Calculations on the etch step *Ga + *NH2 + HF(g) + HF(g) → *Ga-F + HF(g) + NH3(g) (HF turning NH2 into NH3, with a second HF as the proton's relay) on GaN (0001) face bearing NH₃ on one in four first-layer Ga atoms and NH₂ on all the others (in-plane supercell area: 1.05 nm2) with HSE06-D3(BJ)//r2SCAN+rVV10 (remark: not checked against measurements; includes a rearrangement after desorption; the polar slab has an unscreened field) yield a ΔE_des for both gaseous products of -0.70 eV.